DFT results

Compound & Space group & System & Functional & Remark & Surface energy σ [J m⁻²] \\
\hline
Au₃Zn (11-20) & P-6m2 & thickness t = 7.3 Å & DFT (LDA) & doubtful: it includes the strain energy of another functional's geometry & 1.69 \\
TiPdNiAl (110) & F-43m & thickness t = 6.4 Å & SevenNet-l3i5 (machine-learned potential) & - & 1.34 \\
Au₄InGa₂ (10-11) & R-3m & thickness t = 7.3 Å & DFT-r2SCAN & - & 0.64 \\
Ti₃Sb (101) & I4/mcm & thickness t = 9.3 Å & DFT (LDA) & doubtful: it includes the strain energy of another functional's geometry & 1.83 \\
YRuZn2 & I4/mmm & (100) surface, 6.0 Å film & DFT-HSE06 & doubtful: it includes the strain energy of another functional's geometry & 1.57 \\
PtGe₂ (platinum digermanide) & Pnnm & (110) surface plane, thickness t = 16.9 Å & WC & doubtful: it includes the strain energy of another functional's geometry & 1.01 \\
Ti5Ge & Cmmm & (010) surface, 12.7 Å film & DFT-r2SCAN & - & 2.19 \\
K2AuAgO4 & Amm2 & (010) surface, 4.3 Å film & DFT-r2SCAN & - & 0.20 \\
Ti₃InN (100) & C2/m & thickness t = 13.3 Å & r²SCAN+SOC & - & 1.68 \\
HgF2 & Fm-3m & (110) surface, 3.9 Å film & DFT-PBEsol & - & 0.36 \\
GdInO3 & Pnma & (001) surface, 8.3 Å film & SevenNet-0+D3(BJ) (machine-learned potential) & - & 1.47 \\
BaI₂O₆ (110) & C2/c & thickness t = 12.3 Å & DFT-r2SCAN & - & 0.32 \\
BeCdSe₂ (100) & Pmn2₁ & thickness t = 7.8 Å & r²SCAN+SOC & doubtful: it includes the strain energy of another functional's geometry & 0.33 \\
Sc₃ZnAl₃Si₂ (10-10) & P-62m & thickness t = 17.4 Å & HISS & doubtful: it includes the strain energy of another functional's geometry & 1.34 \\
NaCd₂InS₄ (100) & I-42m & thickness t = 12.1 Å & HISS & doubtful: it includes the strain energy of another functional's geometry & 0.61 \\
powellite (calcium molybdenum oxide) & - & (101) surface plane, thickness t = 4.7 Å & DFT-HSE06 & - & 0.37 \\
Ni₅As₂ (110) & Ibam & thickness t = 10.3 Å & HSE12s & doubtful: it includes the strain energy of another functional's geometry & 1.35 \\
YScAg₄ (100) & Cmmm & thickness t = 7.6 Å & DFT-PBEsol & - & 1.15 \\
Pt₂CuAl (100) & I4/mmm & thickness t = 4.0 Å & MACE-MPA-0 (machine-learned potential) & - & 1.59 \\
Cs₂Tl₃Cl₅ (010) & C2/m & thickness t = 4.6 Å & optB88-vdW & doubtful: it includes the strain energy of another functional's geometry & 0.22 \\
BaAgAlH₆ (110) & F-43m & thickness t = 10.8 Å & DFT-r2SCAN & doubtful: it includes the strain energy of another functional's geometry & 0.30 \\
AuInSn₂ (11-20) & R3m & thickness t = 6.5 Å & DFT (LDA) & - & 0.59 \\
WRuGe₂ (110) & Fm-3m & thickness t = 4.3 Å & r²SCAN+D3(BJ)-ATM & - & 1.15 \\
CuAlSeTe & Cc & (010) surface, 12.2 Å film & WC & doubtful: it includes the strain energy of another functional's geometry & 0.45 \\
V₃Al (110) & P4/mmm & thickness t = 4.3 Å & DFT-HSE06 & doubtful: it includes the strain energy of another functional's geometry & 2.34 \\
Mg₂Pd₅Al (100) & Pbam & thickness t = 5.4 Å & PET-OMat-S (machine-learned potential) & - & 1.38 \\
Ti₃MoCu₂ (110) & P4/mmm & thickness t = 4.4 Å & DFT (LDA) & doubtful: it includes the strain energy of another functional's geometry & 2.20 \\
BiSeI (bismuth selenide iodide) & Pnma & (010) surface plane, thickness t = 6.3 Å & PET-MAD-S 1.6 (machine-learned potential) & - & 0.40 \\
BaIn₂Te₄ (100) & I422 & thickness t = 4.2 Å & r²SCAN+D3(BJ)-ATM & - & 0.28 \\
Zr₆IrCu₅ (010) & Cmmm & thickness t = 13.6 Å & DFT-r2SCAN & doubtful: the cells may differ in a second way, such as a distortion that only some of them made, so their differences needn't come from the stated change & 1.71 \\
TiNbAlN (11-20) & P-6m2 & thickness t = 6.0 Å & GAM & doubtful: it includes the strain energy of another functional's geometry & 2.56 \\
LaY₄Al₅ (110) & P4/mmm & thickness t = 10.2 Å & rev-vdW-DF2 & doubtful: it includes the strain energy of another functional's geometry & 1.22 \\